Computed values

[r2SCAN] 2H-tungsten disulfide: mean electron effective mass = 0.53 electron masses
[LAK] Ge2SSe [P21/m]: mean electron effective mass = 0.32 electron masses
[PBEsol] HfSnGeSiO8 [C2]: mean electron effective mass = 0.74 electron masses
[PBEsol] Zn2SnSiN4 [Pc]: mean electron effective mass = 0.20 electron masses
[PBEsol] rhombohedral InAl3O6 [R3]: mean electron effective mass = 0.36 electron masses
[r2SCAN] tetragonal Ba2HfZrO6 [P4/mmm]: mean electron effective mass = 0.53 electron masses
[PBEsol] rhombohedral NaLiN2O6 [R-3]: mean electron effective mass = 2.90 electron masses
[PBE] monoclinic GeHfSn4N8 [Pm]: mean electron effective mass = 0.16 electron masses